First-principles data

wurtzite ZnSe, (10-10) facet, 7.0-Å-thick slab / PBEsol+D3(BJ) / ionization potential 5.8 eV [measured: ZnSe (F-43m): ionisation energy 6.7 eV (approximate)]